Formula, Method, Remark, Result
Si2 adsorbed on Al-terminated Al3Ti(110), rev-vdW-DF2, -, shortest adsorbate-to-substrate Si–Al bond distance 2.51 Å; shortest adsorbate-to-substrate Si–Ti bond distance 2.73 Å; Si–Si bond length in the adsorbate 2.42 Å
Si2 on Al-terminated θ-CuAl2(001), rev-vdW-DF2, "some starts fell apart, so it may be short-lived", shortest adsorbate-to-substrate Si–Al bond distance 2.52 Å; shortest adsorbate-to-substrate Si–Cu bond distance 2.45 Å; Si–Si bond length in the adsorbate 2.49 Å